DFT results

## NbTi3C2N2 in I4/mmm, on the lattice of HfTi3C2N2
DFT-PBEsol results
room-temperature resistivity: 24.4 uOhm cm

## TiPtGe in P-62m
DFT-r2SCAN results
average DOS within approximately ±0.2 eV of the Fermi level: 0.511 states/eV per atom

## In3GaAlN5 in R3m
PET-OMAD-S (machine-learned potential) results
remark: without LO-TO splitting
highest phonon wavenumber at q = 0 (without LO–TO splitting): 750 cm-1

## NbTi₂Si₂ in P4/mbm, +3% strain along the [110] axis, no transverse cell relaxation
HSE12s+SOC results
computed band-gap energy: 0.00 eV